Simulation summary

r2SCAN+rVV10//rev-vdW-DF2 run on formation of 2 SiH3* from Si2H6* on Mo(321) at a precoverage of 3.6 N(CH3)2 nm⁻², periodic surface cell of 1.11 square nanometres (remark: not checked against measurements; an adsorbed state may be short-lived; only a state on top of the layer, and a chemisorbed one may have been missed; it may split as it lands) finished: surface reaction energy ΔE, each adsorbate in its own cell = -3.69 eV
HSE06 run on β-Ga2O3 (No. 12), (Ca_Ga–Ti_Ga) defect complex, charge +1, spin 1/2, on the Ga site with 6 O at a mean 2.00 Å and the Ga site with 6 O at a mean 2.00 Å, about C1 symmetry, nucleus: Ga with 6 O at 1.94 to 2.08 Å, 4.39 Å from the atom with the most spin (remark: the isotropic part lacks core polarization) finished: smallest-magnitude principal value of the ⁶⁹Ga hyperfine tensor = -7.60 MHz, ⁶⁹Ga A-tensor eigenvalue of intermediate magnitude = -9.71 MHz, gallium-69 hyperfine parameter along the principal axis of strongest coupling = -9.98 MHz
optB88-vdW on rev-vdW-DF2 geometries run on bare (110)-oriented NiAl surface, ordered monolayer of the thiol C4H10S (R-SH → RS* + ½ H2, R = butyl), molecular coverage 3.46 nm⁻², 2 per periodic cell (remark: this kind of calculation missed its lab check; such changes were mostly too negative; noisy by about 0.05 eV) finished: work function shift relative to the uncoated surface = -1.41 eV
HSE06 ΔSCF run on Al2O3 on (0001)-oriented SiC (4H polytype), O atom (bonded to 1 Si at 1.70 Å and 2 Al at 1.90 to 1.96 Å; 2.7 Å from the defect's centre; 0.8 Å into the amorphous Al2O3 from the interface at the Si face (0001) of 4H-SiC) at interstitial H (charge -1; 2.8 Å into the amorphous Al2O3 from the interface at the Si face (0001) of 4H-SiC) in a stack (remark: atoms' shifts narrowly missed their lab check; one small model of the interface; includes a wider rearrangement of the stack; atoms move off their sites) finished: O 1s binding energy shift relative to the average inside the defect-free amorphous Al2O3 = -0.63 eV
rev-vdW-DF2//r2SCAN+rVV10 run on fully OH-capped Si(111) (1:1 ratio of OH to top-layer Si), etch step (*Si)3Si(OH) + H2O(g) + H2O(g) → (*Si)2Si(OH)2 + *SiH + H2O(g) (H2O breaking the Si-Si back bond, with a second H2O as the proton's relay), lateral cell size: 1.15 nm² (remark: r2SCAN+rVV10 missed its lab check on barriers; a barrierless path may exist; a higher saddle may lie on the way; the saddle covers only a later part of the step; the saddle covers only part of the step) finished: backward barrier from the surface-bound products = 1.73 eV
r2SCAN run on a-In-Zn-O (cation ratio In:Zn = 1:2), In atom (bonded to 4 O; to 5 O without the defect; 2.84 Å from the defect) at an O vacancy (charge 0; the missing O was bonded to 1 In and 3 Zn; nearest metals Zn at 1.5 Å, Zn at 1.7 Å, Zn at 1.8 Å, In at 2.8 Å and In at 2.9 Å) (remark: such values missed their lab check, which had only other elements; a learned potential made the glass; the sign means little, as η is near 1) finished: ¹¹⁵In quadrupole coupling C_Q (eQV_zz/h) = -88 MHz, η (EFG) = 0.97
PBEsol on r2SCAN geometries run on MoP (No. 187), Re_Mo defect (remark: not checked against measurements) finished: heat of solution of rhenium (references: bulk Re and bulk Mo) = 0.88 eV
HSE06 run on monoclinic ZrO2 (No. 14), (Ge_Zr–N_O) defect complex, charge 0, spin 1/2, on the O site with 3 Zr at a mean 2.09 Å, about C1 symmetry, nucleus: O with 3 Zr at 2.05 to 2.17 Å, 2.81 Å from the atom with the most spin (remark: this charge is never the stable one) finished: spin-up minus spin-down p occupation in the atom's PAW sphere = 0.025 electrons
PBEsol on r2SCAN geometries run on Ni2Al3 (P-3m1), Hf migration by the vacancy mechanism, on Al's site, paired with a vacancy of Al (remark: not checked against measurements; an upper bound; activation energies built on it missed their lab check) finished: activation energy for migration within the (001) plane = 1.28 eV, upper bound on the 3D migration barrier = 1.63 eV, E_saddle,max (solute hops) − E_min (solute–vacancy pair) = 0.62 eV
ωB97X-D3(BJ) run on reactant complex of the gas-phase oxidative addition Rh(EtCp) + HBr → RhH(EtCp)Br, spin multiplicity 3 finished: S − ΣS(free reactants) at 298 K, 1 bar = -125.0 J/(mol K), net Hirshfeld charge on the first reactant moiety = -0.15 e, spin density summed over the first reactant's atoms = 1.93
PBE0-D3(BJ)/SMD//B3LYP-D4 run on rupture of the Si-N bond of Si(NHSiH3)2(OH)-NHSiH3 (cluster model of silicon nitride) in aqueous solution by H2O2 with its O-O bond kept, 1 M etchant, 3 more waters treated explicitly, associative channel (remark: this method missed its lab check) finished: Gibbs free energy of the reactant complex relative to the separated reactants at 25 °C = 16.2 kJ/mol, relative Gibbs energy of TS1 (Si-O formation, 25 °C, separated reactants taken as zero) = 92.8 kJ/mol, ΔGIM relative to the sum of the isolated reactants (adduct intermediate, T = 25 °C) = 42.6 kJ/mol, G_rel(TS2) at 25 °C (Si–N bond rupture, isolated reactants = 0) = 45.9 kJ/mol, Gibbs free energy of the product complex relative to the separated reactants at 25 °C = 3.7 kJ/mol
HSE06 run on HfO2 (Pca21), F on O's site next to Sc on Hf's site, charge +1, spin 1/2, on the O site with 3 Hf at a mean 2.10 Å, about C1 symmetry, nucleus: Sc with 6 O at 2.08 to 2.27 Å and 1 F at 2.15 Å, part of the defect, 2.27 Å from the atom with the most spin (remark: a lower, rearranged state exists; the electron may be partly the host's own) finished: N↑ − N↓ in the atom's Voronoi cell = -0.007 electrons, net s-electron spin within the atom's projector augmented-wave sphere = -0.001 electrons, spin-up minus spin-down p occupation in the atom's PAW sphere = -0.001 electrons, d contribution to the site's PAW-sphere spin magnetisation = -0.008 electrons
r2SCAN+rVV10 with HSE06 band edges run on cubic CdTe, Ca_Cd defect, chemical potentials referenced to the elemental phases (remark: not checked against measurements) finished: formation energy with the Fermi level at midgap = -1.87 eV, most stable charge state with the Fermi level at midgap = 0.00 e
rev-vdW-DF2 run on arsenic substituted on an Si site at the coincidence interface of Pnma NiSi(010) with bilayer graphene, 1 solute atom/1.13 nm², supercell matching 4:21 surface cells, rotation θ = 12.6°, ε(graphene) = 2.4%, 1% (remark: the same calculation in r2SCAN missed its lab check; an idealized interface, with no sites tried inside the graphene) finished: Rice-Wang embrittlement energy per solute atom, signed negative for embrittlers and positive for cohesion enhancers, solute ending up on the NiSi fracture surface = 0.00 eV
HSE06 on r2SCAN geometries run on amorphous In-Ga-Zn oxide (In:Ga:Zn = 2:1:3), O atom (bonded to 2 In and 1 Zn at 1.94 to 2.17 Å), defect-free, quenched sample 4 (remark: such values missed their lab check; a learned potential made the glass) finished: NQCC C_Q for ¹⁷O = 3.43 MHz
binary-encounter-Bethe (BEB) theory on G0W0 levels//ωB97X-D3(BJ) run on gaseous BMe(OH2), name: aqua(methyl)boron (remark: not checked against measurements) finished: electron-impact ionisation rate coefficient for Maxwellian electrons at kT = 2 eV = 2.3e-16 m³/s, electron-impact ionisation rate coefficient for Maxwellian electrons at kT = 3 eV = 1.7e-15 m³/s, electron-impact ionisation rate coefficient for Maxwellian electrons at kT = 5 eV = 1.1e-14 m³/s, electron-impact ionisation rate coefficient for Maxwellian electrons at kT = 10 eV = 5.5e-14 m³/s
r2SCAN + transition-state theory run on interstitial hydrogen in amorphous indium germanium oxide (In:Ge = 5:1), sample mean (remark: a learned potential made the glass; the activation energy is too high, to judge by measurements on In-Ga-Zn oxides) finished: log10(D [cm²/s]) (q = +1, T = 100 °C) = -16.9, log10(D [cm²/s]) (q = +1, T = 200 °C) = -13.8, log10(D [cm²/s]) (q = +1, T = 300 °C) = -11.7, log10(D [cm²/s]) (q = +1, T = 400 °C) = -10.3
HSE06 on r2SCAN geometries run on SnO2 (No. 136), cleavage fracture on (101) planes, rutile-type, interlayer spacing 1.03 Å at the cleavage plane, O as the top layer of each surface (remark: not checked against measurements) finished: relaxed work of separation W_sep in the 1×1 surface cell (both surfaces combined) = 3.26 J m⁻²
HSE06 run on Ge dangling bond with mixed back-bonding (two Si, one Ge) near SiO2-covered relaxed Si0.5Ge0.5(001), 0.5 Å into the Si0.5Ge0.5 from interface 2, total charge +1, reaction: Ge-H + H on an anion → bare Ge + H2 (remark: one path at one site in one model; this method missed its lab check) finished: energy of the reaction's starting state measured from an isolated uncharged dangling bond, H2 in vacuum and a hole at the Si0.5Ge0.5 valence-band top = 0.11 eV, saddle-point energy referenced to the lone neutral dangling bond, a free H2 molecule and a hole at the Si0.5Ge0.5 VBM = 0.75 eV, final-state energy relative to the isolated neutral dangling bond, gas-phase H2 and a hole at the Si0.5Ge0.5 VBM = 0.43 eV
LAK on r2SCAN geometries run on a-In-Ga-O (cation ratio In:Ga = 3:1), O atom (bonded to 3 In and 1 Ga; 2.58 Å from the defect) at an O vacancy with one H 3.2 Å away (charge -1; as H on metal; the missing O was bonded to 4 In; the metals nearest to the vacant site are In at 1.8 Å, In at 1.8 Å, In at 2.4 Å, In at 3.8 Å and In at 3.8 Å) (remark: such values missed their lab check; a learned potential made the glass; metals trap two of the electrons, and in HSE06 such forms are almost never as stable as charge +1) finished: NQCC C_Q for ¹⁷O = -3.51 MHz
HSE06 ΔSCF on r2SCAN+rVV10 geometries run on AlN(10-10), with one F on each top Al and one H on each top N, Cl atom (in ClH2Si; bonded to Si) of reacted SiH2Cl2 (split into ClFH2Si (with F from the slab, with no bond to the surface) and Cl (on Al)), coverage 1.08 × 10¹⁴ cm⁻² (remark: its lab check passed, but had no case like this; other products may be lower) finished: BE(Cl 2p3/2) relative to E_vac of the surface prior to adsorption (single-line experimental calibration) = 206.28 eV
LAK on r2SCAN+rVV10 geometries run on Si-doped γ-InSe (space group R3m), 2% Si on the In sublattice, 3.4×10²⁰ cm⁻³, no SOC, bulk layered, periodic neutral dopants at the undoped r2SCAN+rVV10 lattice constants, 3m site beside 3 Se and 1 In, lower half of the layer in z (remark: the same calculation in HSE06 missed its lab check; another form is close in energy, and other methods may prefer it; the sampled k-points may miss some valleys) finished: optical band gap widening (undoped host, same electron concentration, jellium background) = 0.695 eV, optical mass of the pristine host at the same free-electron density with compensating jellium = 0.321 m_0, bare free-carrier plasmon energy of the impurity-free host with the same number of added electrons in jellium = 1.21 eV
DD-PBE0 on HSE06 geometries run on wurtzite ZnO (P63mc), Cu on Zn's site next to interstitial Li, charge +1, spin 1/2, about C1 symmetry, nucleus: Cu with 4 O at 1.87 to 2.29 Å and 1 Li at 2.41 Å, part of the defect and with the most spin (remark: transition-metal guests' couplings missed their lab check; much of the isotropic part may be the PAW potential's error; the orbital term is left out, and may be large) finished: isotropic ⁶³Cu HFCC = -168 MHz
r2SCAN run on a-In-Ga-O (cation ratio In:Ga = 2:1), O atom (bonded to 3 In; 3.63 Å from the defect) at interstitial H (charge -1; as a hydroxyl; nearest metals In at 2.5 Å, Ga at 2.6 Å, In at 2.6 Å, In at 2.7 Å and In at 3.3 Å) (remark: such values missed their lab check; a learned potential made the glass; metals trap two of the electrons, and in HSE06 such forms are almost never as stable as charge +1) finished: NQCC C_Q for ¹⁷O = 5.50 MHz, η (EFG) = 0.26